DFT results

NaAgZrCl6 (space group P-31c, trigonal) by r²SCAN+rVV10 => field gradient Vzz (Na) 0.041 ×10²¹ V/m², field gradient's asymmetry (Na) 0.00, quadrupole coupling size (Na) 0.103 MHz, highest NQR line (Na) 0.052 MHz, field gradient Vzz (Ag) 1.80 ×10²¹ V/m², field gradient's asymmetry (Ag) 0.00
LaZrF7 (space group P21, monoclinic) by r2SCAN => quadrupole coupling size (Zr) 6.23 MHz, highest NQR line (Zr) 1.71 MHz
Bi2Te2O7 (space group C2/m, monoclinic) by r2SCAN => electrons per atom (filled shells, Bi 6s) 1.8, band centre from the valence band top (filled shells, Bi 6s) -8.49 eV, electrons per atom (filled shells, Bi 6p) 1.4, band centre from the valence band top (filled shells, Bi 6p) -3.66 eV, electrons per atom (filled shells, Te 5s) 1.4, band centre from the valence band top (filled shells, Te 5s) -8.28 eV
Li2PaSe3 (space group Immm) by HSE06 => calculated least direct gap 2.10 eV